Simulation summary

Compound  Symmetry  System  Functional  Shortest N-C interatomic distance [Å]  off-center displacement of N from the vacancy at the nearest ideal C site [Å]
Ti2AlC  P6_3/mmc, no. 194  nitrogen interstitial migration, highest-energy transition state of 3D migration, N neighboring 1 C, host C off-site  DFT (r2SCAN)  1.42  0.26